According to LDA, ordered Si₀.₅Sn₀.₅ [Cm, #8] (+2% biaxial strain parallel to (001)) (remark: doubtful) has a density of states within about 0.4 eV of the Fermi level of 0.418 states/eV per atom.

According to HSE06@PBE, BaSr₃Si₄N₈ [Cm, #8] (-1.5% biaxial strain parallel to (001)) has a calculated smallest direct gap of 4.106 eV.

According to RPBE, VPtSe4 [C2/m] has a calculated band gap of 0.00 eV.

According to PBE, InVCSn [P3m1, #156] (under 2 GPa) has a change in volume of -3.434 %.